compound; space group; method; theoretical bandgap energy [eV]
K2Na3Br5; C2/m; DFT-LDA; 3.66